{"formula": "SrTa2O6", "sg": "P4/mmm", "case": "+2% biaxial strain in the (001) plane", "xc": "r2SCAN", "50th-percentile optical transition energy [eV]": 6.763, "strain energy [meV atom⁻¹]": 14.65, "mean biaxial stress (tension positive) [GPa]": 8.536}
{"formula": "NaAlSe2", "sg": "P-3m1", "xc": "LDA", "lowest zone-centre optic mode frequency (negative when imaginary) [cm-1]": 126.2, "orientationally averaged electronic relative permittivity ε_r,∞": 6.632, "long-wavelength index of refraction (isotropic average)": 2.575, "birefringence (n_e − n_o)": -0.320}